optB86b-vdW gives a bilayer of GaSe-type In2SSe (Se-In-In-S from the bottom) on InSe in AbbA CbbC stacking (sites lettered from the bottom, anions in capitals, strained to a common lattice) (remark: not checked against measurements; sensitive to the choice of valence shells) an energy relative to AbbA BaaB stacking of -5.32 meV per unit cell and an interlayer distance between facing atomic planes of 2.985 Å.

optB86b-vdW predicts that an antiparallel bilayer of GaS in AbbA AccA stacking (sites lettered from the bottom, anions in capitals) (remark: not checked against measurements; sensitive to the choice of valence shells) has an energy relative to AbbA BaaB stacking of 63.59 meV per unit cell and an interlayer distance between facing atomic planes of 3.717 Å.

HSE06-D3(BJ) on r2SCAN+rVV10 geometries gives an antiparallel bilayer of GaSe in AbbA CbbC stacking (sites lettered from the bottom, anions in capitals) (remark: not checked against measurements; sensitive to the layer spacing, which this method didn't relax) an energy relative to AbbA BaaB stacking of -3.90 meV per unit cell.

DFT (LDA) predicts that an antiparallel bilayer of GaSe-type AlTe on InSe in AbbA AccA stacking (sites lettered from the bottom, anions in capitals, strained to a common lattice) (remark: not checked against measurements) has an energy relative to AbbA BaaB stacking of 73.72 meV per unit cell, an interlayer distance between facing atomic planes of 3.905 Å and an electrostatic potential jump from the vacuum below to the vacuum above of 106.7 mV.